{"formula": "ordered GeSe0.5Te0.5", "sg": "No. 160", "xc": "MACE-MPA-0 (machine-learned potential)", "VRH shear modulus G [GPa]": 12.49, "E_Hill [GPa]": 32.92, "C11 [GPa]": 75.19, "C12 [GPa]": 23.21, "C13 [GPa]": 20.29, "C33 [GPa]": 27.73}
{"formula": "tantalum phosphide", "sg": "No. 109", "case": "neutral P self-interstitial (P_i), 36-atom simulation cell", "xc": "DFT-PBEsol", "theoretical energy gap between occupied and unoccupied states [eV]": 0.000}